NiFe in Pmmn, (100) surface, 7.5 Å film
functional: DFT-PBEsol
mean nearest-neighbour distance: 2.388 Å
slab thickness d between the centres of the outermost atoms: 6.131 Å
minimum distance between any two atoms: 2.356 Å